First-principles data

With TPSS, we obtain for the N_O defect in RuO2 [No. 136] (1-in-16 replacement) a density of states within about 0.4 eV of the Fermi energy of 0.636 states/eV per atom.
Calculations on the neutral P_i defect in TaCsP2O8 [No. 12] (48-atom supercell, elemental reference states) with r2SCAN+D3(BJ)-ATM yield a formation energy E_f of 3.24 eV.
Calculations on the In_Ge defect in ZrGeO4 [No. 15] (1-in-4 replacement) with DD-r2SCANH yield a theoretical gap between the highest occupied and lowest unoccupied levels of 0.000 eV, a total spin magnetic moment of the cell of 1 Bohr magnetons and a largest atomic spin magnetic moment of 0.177 Bohr magnetons.
With r2SCAN+D3(BJ), we obtain for a sheet of PH4I [P4/nmm] (1 layer) an electron affinity (EA) of 1.73 eV.
With HSE06, we obtain for ordered Ga0.5Al0.5P0.5As0.5 [No. 156] a formation enthalpy of -0.58 eV per atom.
With GGA-PBEsol, we obtain for a (010)-oriented SnSrS2 surface [No. 8] (film thickness 5.9 Å) a surface energy per unit area of 0.26 J/m2.
Calculations on the Y_Sc defect (12-fold site) in Sn2Sc6Si [No. 157] (1-in-18 replacement) with GGA-PBEsol yield a density of states within about 0.4 eV of the Fermi energy of 1.327 states/eV per atom.
Calculations on a (110)-oriented Ir2MnHf surface [No. 225] (film thickness 6.7 Å) with r²SCAN yield a magnetic moment per atom of 1.10 μB per atom.